Calculated properties

Formula	Space group	Theory	Result
YAu4Zn6	P-6m2	DFT (r2SCAN)	unscreened plasma energy of free electrons 5.69 eV; least unscreened plasma energy over polarisations 4.86 eV; lowest plasmon 12.07 eV; plasmonic quality −ε1/ε2 at 633 nm 0.91; sunlight absorbed by an opaque piece 25 %; daylight through a 10 nm film 24 %
Mg3Ir2In2	R-3m	DFT (r2SCAN)	unscreened plasma energy of free electrons 4.97 eV; least unscreened plasma energy over polarisations 2.98 eV; lowest plasmon 13.30 eV; plasmonic quality −ε1/ε2 at 633 nm 0.16; sunlight absorbed by an opaque piece 39 %; daylight through a 10 nm film 28 %
Sc4HfN5	Immm	DFT (r2SCAN)	unscreened plasma energy of free electrons 4.49 eV; least unscreened plasma energy over polarisations 4.14 eV; lowest plasmon 1.66 eV; width of clear window above plasmon 0.97 eV; sunlight absorbed by an opaque piece 53 %; daylight through a 10 nm film 92 %
NdPd2Si2	I4/mmm	DFT (r2SCAN)	unscreened plasma energy of free electrons 5.54 eV; least unscreened plasma energy over polarisations 4.78 eV; lowest plasmon 14.55 eV; plasmonic quality −ε1/ε2 at 633 nm 0.46; sunlight absorbed by an opaque piece 40 %; daylight through a 10 nm film 46 %
NpAl2	Fd-3m	DFT (r2SCAN)	unscreened plasma energy of free electrons 3.03 eV; lowest plasmon 14.53 eV; plasmonic quality −ε1/ε2 at 633 nm 0.14; sunlight absorbed by an opaque piece 38 %; daylight through a 10 nm film 19 %; mean interband ε2 from 800 to 2500 nm 51
Y2IrZn16	R3m	DFT (r2SCAN)	unscreened plasma energy of free electrons 3.18 eV; least unscreened plasma energy over polarisations 3.00 eV; lowest plasmon 13.56 eV; plasmonic quality −ε1/ε2 at 633 nm 0.29; sunlight absorbed by an opaque piece 35 %; daylight through a 10 nm film 22 %
BaGa2Al2	I4/mmm	DFT (r2SCAN)	unscreened plasma energy of free electrons 5.01 eV; least unscreened plasma energy over polarisations 3.45 eV; lowest plasmon 11.84 eV; plasmonic quality −ε1/ε2 at 633 nm 0.05; sunlight absorbed by an opaque piece 38 %; daylight through a 10 nm film 18 %
full-Heusler LuNi2Sn	-	DFT (r2SCAN)	unscreened plasma energy of free electrons 4.06 eV; lowest plasmon 14.86 eV; plasmonic quality −ε1/ε2 at 633 nm 0.34; sunlight absorbed by an opaque piece 46 %; daylight through a 10 nm film 35 %; mean interband ε2 from 800 to 2500 nm 28
Pd15AuBi4	P4/mmm	DFT (r2SCAN)	unscreened plasma energy of free electrons 2.42 eV; least unscreened plasma energy over polarisations 1.88 eV; plasmonic quality −ε1/ε2 at 633 nm 0.25; sunlight absorbed by an opaque piece 36 %; daylight through a 10 nm film 15 %; width of hyperbolic range 0.00 eV
Hf2Ta2AlC3	P6_3/mmc	DFT (r2SCAN)	unscreened plasma energy of free electrons 3.18 eV; least unscreened plasma energy over polarisations 1.75 eV; lowest plasmon 21.53 eV; sunlight absorbed by an opaque piece 49 %; daylight through a 10 nm film 24 %; width of hyperbolic range 0.00 eV
Ca2Zn7	R-3m	DFT (r2SCAN)	unscreened plasma energy of free electrons 4.76 eV; least unscreened plasma energy over polarisations 3.75 eV; lowest plasmon 11.70 eV; plasmonic quality −ε1/ε2 at 633 nm 0.85; sunlight absorbed by an opaque piece 28 %; daylight through a 10 nm film 27 %
Ti4Sn2C	I4/mmm	DFT (r2SCAN)	unscreened plasma energy of free electrons 1.96 eV; least unscreened plasma energy over polarisations 1.42 eV; lowest plasmon 16.62 eV; sunlight absorbed by an opaque piece 50 %; daylight through a 10 nm film 27 %; width of hyperbolic range 0.00 eV